First-principles data

r2SCAN predicts that V$_2$H (divanadium hydride) (I4$_1$/amd, tetragonal) (remark: elastically unstable) has an elastic tensor component C$_{11}$ of 308 GPa, an elastic tensor component C$_{12}$ of 168 GPa, an elastic tensor component C$_{13}$ of 123 GPa, an elastic tensor component C$_{33}$ of 398 GPa, an elastic tensor component C$_{44}$ of 55.1 GPa and an elastic tensor component C$_{66}$ of -6.2 GPa. r2SCAN predicts that AlIn$_2$Pd$_4$Sr (R$\bar{3}$m, rhombohedral) has an elastic tensor component C$_{11}$ of 151 GPa, an elastic tensor component C$_{12}$ of 90.5 GPa, an elastic tensor component C$_{13}$ of 49.4 GPa, an elastic tensor component C$_{33}$ of 77.6 GPa, an elastic tensor component C$_{44}$ of 26.1 GPa and an elastic tensor component C$_{14}$ of -4.4 GPa. r2SCAN predicts that Y2Ti3Si4 (P21/c) has an elastic tensor component C$_{44}$ of 80.6 GPa, an elastic tensor component C$_{55}$ of 80.4 GPa, an elastic tensor component C$_{66}$ of 103 GPa, an elastic tensor component C$_{15}$ of -5.5 GPa, an elastic tensor component C$_{25}$ of 0.9 GPa and an elastic tensor component C$_{35}$ of -3.5 GPa. r2SCAN gives PtPd$_3$Sr$_2$Ge$_4$ (P$\bar{4}$m2, tetragonal) an elastic tensor component C$_{11}$ of 146 GPa, an elastic tensor component C$_{12}$ of 52.5 GPa, an elastic tensor component C$_{13}$ of 82.8 GPa, an elastic tensor component C$_{33}$ of 134 GPa, an elastic tensor component C$_{44}$ of 43.2 GPa and an elastic tensor component C$_{66}$ of 17.4 GPa.